Simulation summary

* sapphire (Al<sub>2</sub>O<sub>3</sub>), C–vacancy defect pair (CO–VO), charge +1, spin 1/2, about C1 symmetry, nucleus: C with 4 Al at 1.87 to 2.08 Å, part of the defect and with the most spin: DFT-HSE06 carbon-13 contact hyperfine coupling 40.2 MHz, ¹³C anisotropic hyperfine parameter b (A∥ = a + 2b) 65.5 MHz, atomic spin population (Voronoi partitioning) 0.748 electrons, site-projected net spin of s character (PAW sphere) 0.019 electrons, l = 1 component of the spin population in the atom's PAW sphere 0.376 electrons
* gas-phase dissociative electron attachment e⁻ + AlH2(SMe) → AlH2⁻ + SMe: PBE0-D3(BJ)//ωB97X-D3(BJ) (remark: not checked against measurements) thermochemical threshold at 0 K 2.76 eV
* hydroxylated monoclinic HfO2(-111), with 2.3 terminal OH and 2.3 bridging OH per nm², surface O atom (bonded to Hf, and to Hf of the adsorbate; 0.3 Å above the adsorbate-free surface's top heavy atom) beside the adsorbed product of the step O-H* + O-Hf(C5H5)(NMe2)2* → (O)2Hf(C5H5)(NMe2)* + HNMe2 (earlier: HfCp(NMe2)3 binds at O-H and loses NMe2 as HNMe2), coverage 0.76 per nm²: r2SCAN ΔSCF on r2SCAN+rVV10 geometries (remark: its lab check passed, but had no case like this; the product may have lower forms) O 1s core-level binding energy (CLBE, from the surface's pre-adsorption vacuum level, aligned to one measured peak) 533.99 eV, ΔBE(O 1s) vs. the substrate peak -1.21 eV, O 1s XPS shift due to initial-state effects, measured from the substrate's own peak -1.23 eV, screening component of the substrate-referenced oxygen 1s binding-energy shift 0.02 eV
* surface reaction Si(CH<sub>3</sub>)<sub>3</sub>(OH)_ads → Si(CH<sub>3</sub>)<sub>3</sub>_ads + OH_ads over Ru(0001): RPBE//rev-vdW-DF2 (remark: not checked against measurements) reaction energy at infinite separation of the adsorbed species 0.64 eV